Simulation summary

When ZnSb₂SeSCl₂ (space group Cm) (lattice fixed to that of HgSb₂SeSCl₂) is calculated with HSE, the onset of strong absorption (10 per μm) is 1.511 eV, the reflectance at 589 nm is 30.43 %, the refractive index at 589 nm is 2.840, the extinction coefficient at 589 nm is 1.258, the refractive index at 193 nm is 1.203 and the extinction coefficient at 193 nm is 2.103.